DFT results

C on Si's site near the interface of SiO2 on the polar faces of 4H-SiC, 4.9 Å into the amorphous SiO2 from interface 1, the Si face, (0001), of 4H-SiC against SiO2, at a site bonded to 4 O by HSE06 (remark: one site in one model; shallow levels aren't counted) -> stable net charge throughout the forbidden gap of the 4H polytype of SiC 0.00 e
B1 N1 (space group F4̄3m), boron recoil atom, E_recoil = 117 eV, single run, T = 0 K, N = 184 atoms, CN = 4 (N), PKA direction [0.27 -0.77 1], 48° off the PKA→N bond vector, impact parameter b = 0.6 Å to B 2.5 Å ahead by r²SCAN molecular dynamics -> number of boron vacancies remaining 1, number of nitrogen vacancies remaining 0.00, number of displaced atoms remaining (interstitial, off-site or antisite) 1, like-atom replacement count 2, final PKA displacement 6.6 angstrom